Calculated properties

At the ωB97X-D3(BJ) level, gaseous ScHEt2⁺ (doublet, cation of: diethylhydridoscandium) shows a lowest Hirshfeld spin population on one ethyl ligand of 0.00 and a highest Hirshfeld spin population on one ethyl ligand of 0.86.

At the ωB97X-D3(BJ) level, gaseous GeH2Et2⁺ (doublet, cation of: diethylgermane) shows a lowest Hirshfeld spin population on one ethyl ligand of 0.06 and a highest Hirshfeld spin population on one ethyl ligand of 0.69.